First-principles data

* (OH + H)/Si(100)-(2×1) (one pair per dimer, all OH on one side of the row, then OH → Cl at 2.5 nm⁻²), recoil ejection of Cl from the surface, kick along the outward normal to the Cl atom, which has 1 Cl-Si bond to the surface and lies 0.16 Å below the highest atom, 1.18 nm² cell at 0 K, one trajectory after a recoil of 5.048 eV: r²SCAN molecular dynamics sphere-integrated magnetic moment on the Cl after 10.3 fs 0.00 Bohr magnetons, sphere-integrated magnetic moment on the Cl after 22.3 fs 0.00 Bohr magnetons, sphere-integrated magnetic moment on the Cl after 35.8 fs 0.00 Bohr magnetons, sphere-integrated magnetic moment on the Cl after 55.3 fs 0.35 Bohr magnetons, sphere-integrated magnetic moment on the Cl after 77.8 fs 0.45 Bohr magnetons
* dimerized Si0.5Ge0.5(100) (2×1) with one Cl adsorbed on every dimer atom, recoil ejection of Cl from the surface, kick along the outward normal to the Cl atom, which has 1 Cl-Si bond to the surface and lies 0.11 Å below the highest atom, 1.22 nm² cell at 0 K, one trajectory after a recoil of 5.278 eV: r²SCAN molecular dynamics sphere-integrated magnetic moment on the Cl after 10.02 fs 0.00 Bohr magnetons, sphere-integrated magnetic moment on the Cl after 22.23 fs 0.00 Bohr magnetons, sphere-integrated magnetic moment on the Cl after 37.58 fs 0.00 Bohr magnetons, sphere-integrated magnetic moment on the Cl after 58.19 fs 0.39 Bohr magnetons, sphere-integrated magnetic moment on the Cl after 82.04 fs 0.51 Bohr magnetons